When cubic potassium cadmium trifluoride (on the lattice of RbCdF3) is calculated with HSE06 (remark: doubtful), the directionally averaged hole effective mass (harmonic mean) is 1.025 m₀.

When Ir₃Pd₅ (space group #123) is calculated with SevenNet-l3i5 (machine-learned potential) (remark: without LO-TO splitting), the maximum zone-center phonon frequency (no LO-TO splitting) is 194 1/cm.